{"formula": "CAN-type SiO2 at 400 K and 8 bar", "case": "Xe alone", "xc": "VASP (PBE-TS)", "barrier to molecular transport through the crystal [RT]": 0.108, "log10 of the Henry's law constant in mmol/(g bar)": 0.822}
{"formula": "LAU-type AlAsO4 at 270 K and 1 bar", "case": "Kr alone", "xc": "VASP (PBE-D3)", "barrier to molecular transport through the crystal [RT]": 5.72, "log10 of the Henry's law constant in mmol/(g bar)": 1.02}
{"formula": "ATS-type GeO2 at 305 K and 8 bar", "case": "CF4 alone", "xc": "Our DFT code (rVV10)", "barrier to molecular transport through the crystal [RT]": 3.56, "log10 of the Henry's law constant in mmol/(g bar)": 1.81}